| crystal | space group | method | volume [Å³ per atom] |
|---|---|---|---|
| trigonal Pd₆BP | #163 | r2SCAN meta-GGA | 14.4 |